DFT results

CoNiRh₂ (space group I4̄m2) by DFT-r2SCAN => volumetric mass density 10.64 g/cc, average nearest-neighbour interatomic distance 2.594 angstrom, unit-cell edge length a 3.668 angstrom, unit-cell parameter c 7.504 angstrom, avg. NN distance at the Ni site (12 neighbors) 2.614 angstrom
Ca3PdAs4 (space group Immm) by DFT-HSE06 (remark: doubtful) => density of states N(E) averaged over approximately EF ± 0.2 eV 0.139 states/eV per atom
O₃PbZn (space group R3̄) by DFT-PBEsol => volume 12 Å³ per atom
Al₄AsIn₃P₆ (space group R3m) by RS-DDH => calculated energy gap 1.9 eV
NaRbTe (space group P6̄2m) by DFT (LDA) => calculated lowest direct band-gap energy E_dir 0.821 eV
L21 AlCu₂Ti, under uniaxial strain of +1.5% in the [110] direction by vdW-DF2 (remark: without LO-TO splitting) => top zone-centre optical mode 254 cm-1
Al₄GaN₅ (space group I4/m) by HSE06+BSE => n(589 nm) with excitonic effects 2.345
GaV (space group Cmcm) by DFT-PBEsol => volumetric mass density 7.303 g/cc, average nearest-neighbour interatomic distance 2.506 angstrom, unit-cell edge length a 2.696 angstrom, unit cell dimension b 9.939 angstrom, unit-cell parameter c 4.095 angstrom, avg. NN distance at the Ga site (2 neighbors) 2.513 angstrom